Computed values

| crystal | system | theory | remark | result |
|---|---|---|---|---|
| *CH3C(CH)O → *CH3CCH + *O over Mo(110) | - | harmonic transition-state theory on optB88-vdW//rev-vdW-DF2 | the same calculation in rev-vdW-DF2 missed its lab check on barriers | log10 of the forward rate constant in s⁻¹ at 200 °C 12.0; log10 of the forward rate constant in s⁻¹ at 300 °C 12.2; log10 of the forward rate constant in s⁻¹ at 400 °C 12.3; 300 °C reverse rate constant per site at unit coverages, log10(k/s⁻¹) -8.1 |
| surface reaction CH2C(CH2)CHO(ads) + O(ads) → CH2C(CH2)CO(ads) + OH(ads) on Ru(10-11) | - | harmonic transition-state theory on rev-vdW-DF2 | this method missed its lab check on barriers | log10 of the forward reaction rate per site in s⁻¹ at unit coverages and 200 °C -1.7; log10 of the forward reaction rate per site in s⁻¹ at unit coverages and 300 °C 0.9; log10 of the forward reaction rate per site in s⁻¹ at unit coverages and 400 °C 2.8; 300 °C reverse rate constant per site at unit coverages, log10(k/s⁻¹) 4.4 |
| the reaction SiF3CH3* → CH3* + SiF3* on Si-terminated hexagonal MoSi2(10-11) | - | harmonic transition-state theory on optB88-vdW//rev-vdW-DF2 | the same calculation in rev-vdW-DF2 missed its lab check on barriers | log10 of the forward rate constant in s⁻¹ at 200 °C -9.3; log10 of the forward rate constant in s⁻¹ at 300 °C -5.7; log10 of the forward rate constant in s⁻¹ at 400 °C -3.1; 300 °C reverse rate constant per site at unit coverages, log10(k/s⁻¹) -6.5; log10 of the reaction probability per incident gas molecule at 300 °C -18.0 |
| the reaction Al(C2H5)3* → Al(C2H5)2* + C2H5* on Al/Ni-terminated NiAl(110) precovered with 2.1 CH2CHCH2 per nm² | 0.94 nm² cell | harmonic transition-state theory on rev-vdW-DF2 | this method missed its lab check on clean surfaces' barriers; only an estimate, as no saddle converged; may be too fast, as any rise to the separated fragments isn't counted | log10 of the forward rate constant in s⁻¹ at 200 °C 8.4; log10 of the forward rate constant in s⁻¹ at 300 °C 8.9; log10 of the forward rate constant in s⁻¹ at 400 °C 9.3; base-10 logarithm of the reaction probability per incident gas molecule at 300 °C, if not blocked by the layer -0.5 |
| bond scission of adsorbed Al(CH3)3I that gives Al(CH3)2I* and CH3* on the Al-terminated (110) surface of Al3Ti | - | harmonic transition-state theory on optB88-vdW//rev-vdW-DF2 | the same calculation in rev-vdW-DF2 missed its lab check on barriers; only an estimate, as no saddle converged | log10 of the forward rate constant in s⁻¹ at 200 °C 9.3; log10 of the forward rate constant in s⁻¹ at 300 °C 10.0; log10 of the forward rate constant in s⁻¹ at 400 °C 10.4 |
| surface reaction CHCHCHCHCHO(ads) + O(ads) → CCHCHCHCHO(ads) + OH(ads) on Ni(111) | - | harmonic transition-state theory on optB88-vdW//rev-vdW-DF2 | the same calculation in rev-vdW-DF2 missed its lab check on barriers | log10 of the forward reaction rate per site in s⁻¹ at unit coverages and 200 °C -0.1; log10 of the forward reaction rate per site in s⁻¹ at unit coverages and 300 °C 2.2; log10 of the forward reaction rate per site in s⁻¹ at unit coverages and 400 °C 3.9; 300 °C reverse rate constant per site at unit coverages, log10(k/s⁻¹) 3.7 |
| TiNBr3(a) → TiNBr2(a) + Br(a) on TiN(100)-N/Ti | - | harmonic transition-state theory on r2SCAN+rVV10//rev-vdW-DF2 | the same calculation in rev-vdW-DF2 missed its lab check on barriers | log10 of the forward rate constant in s⁻¹ at 200 °C 7.1; log10 of the forward rate constant in s⁻¹ at 300 °C 8.1; log10 of the forward rate constant in s⁻¹ at 400 °C 8.7; 300 °C reverse rate constant per site at unit coverages, log10(k/s⁻¹) 9.0 |
| H2* + Cl* → HCl* + H* on the Si-terminated IrSi(011) surface (b < a < c) | - | harmonic transition-state theory on optB88-vdW//rev-vdW-DF2 | the same calculation in rev-vdW-DF2 missed its lab check on barriers | log10 of the forward reaction rate per site in s⁻¹ at unit coverages and 200 °C -0.5; log10 of the forward reaction rate per site in s⁻¹ at unit coverages and 300 °C 1.2; log10 of the forward reaction rate per site in s⁻¹ at unit coverages and 400 °C 2.4; 300 °C reverse rate constant per site at unit coverages, log10(k/s⁻¹) 10.3 |
| reaction Ta(N(CH3)2)2* + H* → Ta(N(CH3)2)* + HN(CH3)2* on Si-terminated TaSi2(10-12) | - | harmonic transition-state theory on rev-vdW-DF2 | this method missed its lab check on barriers | log10 of the forward reaction rate per site in s⁻¹ at unit coverages and 200 °C 0.8; log10 of the forward reaction rate per site in s⁻¹ at unit coverages and 300 °C 3.1; log10 of the forward reaction rate per site in s⁻¹ at unit coverages and 400 °C 4.8; 300 °C reverse rate constant per site at unit coverages, log10(k/s⁻¹) 6.7 |
| the reaction SiCl3N(CH3)2* → N(CH3)2* + SiCl3* on Si-terminated tetragonal WSi2(112) | - | harmonic transition-state theory on optB88-vdW//rev-vdW-DF2 | the same calculation in rev-vdW-DF2 missed its lab check on barriers; only an estimate, as no saddle converged | log10 of the forward rate constant in s⁻¹ at 200 °C 0.2; log10 of the forward rate constant in s⁻¹ at 300 °C 2.5; log10 of the forward rate constant in s⁻¹ at 400 °C 4.1; 300 °C reverse rate constant per site at unit coverages, log10(k/s⁻¹) -7.8; log10 of the reaction probability per incident gas molecule at 300 °C -7.4 |
| bond scission of adsorbed SiIOCH3 that gives CH3O* and SiI* on the Si-terminated (10-12) surface of NbSi2 | - | harmonic transition-state theory on rev-vdW-DF2 | this method missed its lab check on barriers; the surface itself rearranges; the barrier may be too low, as DFT didn't follow the whole path | log10 of the forward rate constant in s⁻¹ at 200 °C 12.5; log10 of the forward rate constant in s⁻¹ at 300 °C 12.5; log10 of the forward rate constant in s⁻¹ at 400 °C 12.6 |
| the reaction Al(Me-amd)* → Al* + Me-amd* on Al/Rh-terminated RhAl(110) | Me-amd: N,N'-dimethylacetamidinate | harmonic transition-state theory on rev-vdW-DF2 | this method missed its lab check on barriers; DFT didn't follow the whole path | log10 of the forward rate constant in s⁻¹ at 200 °C -3.2; log10 of the forward rate constant in s⁻¹ at 300 °C -0.9; log10 of the forward rate constant in s⁻¹ at 400 °C 0.8; 300 °C reverse rate constant per site at unit coverages, log10(k/s⁻¹) 9.4 |
| dissociation of adsorbed CCHC to adsorbed CHC and C on the Rh(111) surface with atomic oxygen preadsorbed at a coverage of 13.9 nm⁻² | slab cell with a surface area of 1.01 nm² | harmonic transition-state theory on RPBE//rev-vdW-DF2 | the surface itself rearranges; the layer rearranges into a higher form than its reference, and a lower one may exist; an adsorbed state may be short-lived; the saddle has no imaginary mode on a rigid slab; the barrier may be too low, as DFT didn't follow the whole path | log10 of the forward rate constant in s⁻¹ at 200 °C -6.5; log10 of the forward rate constant in s⁻¹ at 300 °C -2.9; log10 of the forward rate constant in s⁻¹ at 400 °C -0.4 |
| reaction CoCp(CO)2* → Co(cyclo[CCHCHCHCH])(CO)2* + H* on Si-terminated CoSi2(111) precovered with 16.1 Si per nm² | slab cell with a surface area of 1.49 nm² | harmonic transition-state theory on r2SCAN+rVV10//rev-vdW-DF2 | the same calculation in rev-vdW-DF2 missed its lab check on clean surfaces' barriers; the barrier may be too high, as the path starts above the reactants' lowest state; the barrier may be too low, as DFT didn't follow the whole path; may be too fast, as any rise to the separated fragments isn't counted | log10 of the forward rate constant in s⁻¹ at 200 °C 4.2; log10 of the forward rate constant in s⁻¹ at 300 °C 5.8; log10 of the forward rate constant in s⁻¹ at 400 °C 7.0; log10 of the reaction probability per incident gas molecule at 300 °C -2.9 |
| HCHO* → CH2* + O* step on ruthenium/silicon-terminated CsCl-type RuSi(110) | - | harmonic transition-state theory on rev-vdW-DF2 | this method missed its lab check on barriers | log10 of the forward rate constant in s⁻¹ at 200 °C 3.9; log10 of the forward rate constant in s⁻¹ at 300 °C 5.4; log10 of the forward rate constant in s⁻¹ at 400 °C 6.6; 300 °C reverse rate constant per site at unit coverages, log10(k/s⁻¹) 2.1; log10 of the reaction probability per incident gas molecule at 300 °C -4.0 |
| the reaction AlH2(CH3)* → AlH2* + CH3* on Al-terminated Al3Ta(110) | - | harmonic transition-state theory on optB88-vdW//rev-vdW-DF2 | the same calculation in rev-vdW-DF2 missed its lab check on barriers | log10 of the forward rate constant in s⁻¹ at 200 °C 3.7; log10 of the forward rate constant in s⁻¹ at 300 °C 5.3; log10 of the forward rate constant in s⁻¹ at 400 °C 6.5; 300 °C reverse rate constant per site at unit coverages, log10(k/s⁻¹) 11.0; log10 of the reaction probability per incident gas molecule at 300 °C 0.0 |